DFT results

Interstitial N at the perfect basal screw dislocation in GaN (P63mc) (Burgers vector 1/3⟨11-20⟩, line along ⟨11-20⟩, core structure: shuffle set, in the middle of a six-membered ring, one defect per 12.7 Å of line) was studied in HSE06 on r2SCAN geometries (remark: the same calculation in r2SCAN missed its lab check in Si), where its binding energy to the dislocation (positive = attractive) at a Fermi level 0.16 eV above the VBM equals 3.36 eV and its binding energy to the dislocation (positive = attractive) at a Fermi level 2.98 eV above the VBM equals 3.74 eV.
Cu on Si's site at the 90° Shockley partial in Si (Fd-3m) (Burgers vector 1/6⟨112⟩, line along ⟨110⟩, glide plane (111), core structure: glide set, with the double-period reconstruction, one defect per 15.4 Å of line) was studied in r²SCAN (remark: this method missed its lab check), where its E_b to the dislocation (q = -1, E_b > 0 attractive) equals 1.37 eV, its E_b to the dislocation (q = +1, E_b > 0 attractive) equals 1.07 eV and its E_b to the dislocation (q = 0, E_b > 0 attractive) equals 1.09 eV.
Lithium interstitial at the C-core 30-degree Shockley partial in silicon carbide (F4̄3m, cubic) (Burgers vector 1/6⟨112⟩, line along ⟨110⟩, glide plane (111), core structure: glide set, with its core atoms paired along the line, one defect per 12.3 Å of line) was studied in dielectric-dependent r2SCAN hybrid on r2SCAN geometries (remark: the same calculation in r2SCAN missed its lab check in Si), where its E_b to the dislocation (q = +1, E_b > 0 attractive) equals 0.47 eV.
Within HSE06 on r2SCAN geometries, beryllium replacing gallium at the arsenic core of the Lomer edge dislocation in gallium arsenide (F4̄3m, cubic) (Burgers vector 1/2⟨110⟩, line along ⟨110⟩, glide plane (001), core structure: 5/7 ring, one defect per 16.0 Å of line) (remark: the same calculation in r2SCAN missed its lab check in Si; includes the potential of a charged line, which depends on the cell; the crystal between the cell's cores is strongly sheared) is found to have an E_b to the dislocation (q = -1, E_b > 0 attractive) of 0.59 eV.
Within HSE06 on r2SCAN geometries, P on S's site at the S core of the 30° Shockley partial in ZnS (F-43m) (Burgers vector 1/6⟨112⟩, line along ⟨110⟩, glide plane (111), core structure: glide set, unreconstructed, one defect per 15.2 Å of line) (remark: the same calculation in r2SCAN missed its lab check in Si; includes the potential of a charged line, which depends on the cell) is found to have a binding energy to the dislocation (positive = attractive) for a mid-gap Fermi level, charge state +1 at the core and -1 in the bulk of 1.17 eV, an E_b to the dislocation (q = +1, E_b > 0 attractive) of 3.71 eV and an E_b to the dislocation (q = -1, E_b > 0 attractive) of -0.31 eV.
Silver interstitial at the Te-core 30-degree Shockley partial in cadmium telluride (F4̄3m, cubic) (Burgers vector 1/6⟨112⟩, line along ⟨110⟩, glide plane (111), lowest core structure found, one defect per 18.5 Å of line) was studied in r²SCAN (remark: this method missed its lab check in Si; includes the potential of a charged line, which depends on the cell), where its E_b to the dislocation (q = +1, E_b > 0 attractive) equals 1.13 eV.
Within r2SCAN on PBEsol geometries, the He interstitial at a ⟨100⟩ edge dislocation in tungsten (Im3̄m, cubic) (Burgers vector ⟨100⟩, line along ⟨011⟩, glide plane (011), one defect per 8.9 Å of line) (remark: this method missed its lab check) is found to have a defect–dislocation binding energy, positive for attraction of 3.99 eV.
Within HSE06 on r2SCAN geometries, Mg substituting for Ga at the Sb core of a 30° Shockley partial in gallium antimonide (F4̄3m, cubic) (Burgers vector 1/6⟨112⟩, line along ⟨110⟩, glide plane (111), core structure: glide set, with its core atoms paired along the line, one defect per 17.3 Å of line) (remark: the same calculation in r2SCAN missed its lab check in Si; includes the potential of a charged line, which depends on the cell; an electronic state is unsure) is found to have a binding energy to the dislocation (positive = attractive) at a Fermi level 0.1 eV above the VBM of 0.48 eV and a binding energy to the dislocation (positive = attractive) at a Fermi level 0.65 eV above the VBM of 0.48 eV.
Nickel interstitial at the In-core 90-degree Shockley partial in indium phosphide (F4̄3m, cubic) (Burgers vector 1/6⟨112⟩, line along ⟨110⟩, glide plane (111), core structure: glide set, with the double-period reconstruction, one defect per 16.7 Å of line) was studied in HSE06 on r2SCAN geometries (remark: the same calculation in r2SCAN missed its lab check in Si; the clean core has a lower form, which was corrected for), where its E_b to the dislocation (q = 0, E_b > 0 attractive) equals 0.56 eV.
Au_Al at the Al core of the 90° Shockley partial dislocation in aluminum antimonide (F4̄3m, cubic) (Burgers vector 1/6⟨112⟩, line along ⟨110⟩, glide plane (111), core structure: glide set, with the double-period reconstruction, one defect per 17.5 Å of line) was studied in r²SCAN (remark: this method missed its lab check in Si), where its binding energy to the dislocation (positive = attractive) for a mid-gap Fermi level, charge state 0 at the core and -2 in the bulk equals 1.06 eV, its E_b to the dislocation (q = 0, E_b > 0 attractive) equals 1.60 eV and its E_b to the dislocation (q = -2, E_b > 0 attractive) equals -0.13 eV.
Substitutional Y on the Ta site at the 1/2⟨111⟩ 71° mixed dislocation in tantalum (Im3̄m, cubic) (Burgers vector 1/2⟨111⟩, line along ⟨111⟩, glide plane (110), one defect per 8.5 Å of line) was studied in GGA-PBEsol (remark: the same calculation in r2SCAN missed its lab check), where its defect–dislocation binding energy, positive for attraction equals 1.09 eV.
Fe on Ge's site at the 90° Shockley partial in Ge (Fd-3m) (Burgers vector 1/6⟨112⟩, line along ⟨110⟩, glide plane (111), core structure: glide set, with the double-period reconstruction, one defect per 16.1 Å of line) was studied in r²SCAN (remark: this method missed its lab check in Si), where its E_b to the dislocation (q = -1, E_b > 0 attractive) equals 0.71 eV.
Nitrogen interstitial at the 90° Shockley partial in carbon (Fd3̄m, cubic) (Burgers vector 1/6⟨112⟩, line along ⟨110⟩, glide plane (111), core structure: glide set, with the double-period reconstruction, one defect per 10.1 Å of line) was studied in HSE06 on r2SCAN geometries (remark: the same calculation in r2SCAN missed its lab check in Si; the core shifts or is rebuilt, so it depends on the defects' spacing), where its binding energy to the dislocation (positive = attractive) for a mid-gap Fermi level, charge state +1 at the core and 0 in the bulk equals 5.62 eV, its E_b to the dislocation (q = +1, E_b > 0 attractive) equals 7.57 eV, its E_b to the dislocation (q = 0, E_b > 0 attractive) equals 5.45 eV and its E_b to the dislocation (q = -1, E_b > 0 attractive) equals 6.29 eV.